First-principles data

[r2SCAN] ThAsSe [No. 129]: average interband contribution to Im(ε) in the 800–2500 nm range = 3.5